## Mo3As5 (C2/m, monoclinic)
r2SCAN+rVV10 results
ρ_calc: 8.17 g/cc
decomposition energy ΔE_d (compound minus competing phases): 36 meV per atom
cohesive energy per atom: 4.44 eV atom⁻¹
N(E_F): 0.24 per eV per atom

## PtCr3N (P-4m2, tetragonal)
r2SCAN meta-GGA results
magnetic moment: 0.00 μB/atom

## Ti3CsTe3 (P63/m, hexagonal)
r2SCAN meta-GGA results
remark: the magnetic order is undecided
maximum local magnetic moment: 1.30 Bohr magnetons
spontaneous magnetization: 0.26 T
abs((N_↑ − N_↓)/(N_↑ + N_↓)) at E_F: 100 %
energy gain of the FM state over the most stable alternative spin configuration: 1 meV per magnetic atom

## NbTa2LaN6 (I-4m2, tetragonal)
r2SCAN meta-GGA results
enthalpy of formation: -1.21 eV atom⁻¹

## AuPdZrYBa (I4/mmm, tetragonal)
r2SCAN meta-GGA results
cell volume per atom: 29.6 Å3/atom

## Ti3PdO8 (P2/m, monoclinic)
HSE06 hybrid DFT results
calculated bandgap energy: 1.57 eV

## InLa2Li (Fm-3m, cubic)
r2SCAN meta-GGA results
magnetic moment: 0.00 μB/atom

## CoIBr (Cc, monoclinic)
r2SCAN+U results
bulk modulus: 8 GPa

## GeWO5 (P-1, triclinic)
r2SCAN+rVV10 results
cell volume per atom: 10.6 Å3/atom

## Ga2Ir2OsMn7 (P-4m2, tetragonal)
r2SCAN meta-GGA results
μ_0M (r2SCAN): 0.23 T
self-consistent r2SCAN anisotropy field: 115.8 T
self-consistent r2SCAN energy-product limit: 11 kJ/m³
hardness parameter κ from self-consistent r2SCAN calculations: 15.79

## CaBa2Cs6I12 (R-3, rhombohedral), ion: I, by: vacancy, directions: 1
a learned potential (on structures that it relaxed and DFT didn't) results
MLIP migration energy for vacancy-mediated I diffusion along the most favorable pathway: 0.40 eV

## HfNiYN3 (Pnma, orthorhombic)
r2SCAN meta-GGA results
cell volume per atom: 11.5 Å3/atom